First-principles data

K2Hg3F8 [C2/m, monoclinic]; HSE; calculated lowest direct bandgap: 3.85 eV